Simulation summary

According to r²SCAN+rVV10, the etch step HF(g) → F (on 1 Al) + H (on 1 O) (HF splitting its H-F bond, starting over Al and O) on non-crystalline Al2O3 bearing 7.2 fluorine atoms per nm² (cell area 1.11 nm²) (remark: one patch of a glass that a learned potential made; the surface is metastable, as it has a lower form; charges from the smooth valence density) has a Bader charge of the reacting Al atom at the transition state of 2.50 e, a Bader charge of the reacting O atom at the transition state of -1.66 e, a Bader charge of the reacting F atom at the transition state of -0.79 e and a Bader charge of the reacting H atom at the transition state of 0.71 e.